First-principles data

- α-cristobalite SiO2(101) with single silanols (one OH per surface Si) at 4.9 per nm², reaction O-H* + SiCl4 → O-SiCl3* + HCl (first ligand exchange), 1.63 nm² cell: ωB97M-V//r2SCAN+rVV10 with a CCSD(T) cluster correction (remark: not checked against measurements) pre-reaction adsorption energy, negative when bound -0.45 eV, reaction energy ΔE, separated reactants → separated products -0.59 eV, energy of the adsorbed products relative to the separated reactants, before desorption -0.98 eV, energy required to desorb the gaseous product 0.40 eV
- 2×1-reconstructed Si(001) with all other surface sites terminated by Cl, reaction Si(SiH3)4(g) → Si(SiH3)3* + SiH3* (dissociative adsorption) at the two atoms of one dimer (bare Si and bare Si), 2.36 nm² cell: HSE06-D3(BJ)//r2SCAN+rVV10 with a ωB97M-V cluster correction (remark: not checked against measurements) reactant E_ad (negative for exothermic adsorption) -1.31 eV, E_rxn of the product vs. separated reactants -2.24 eV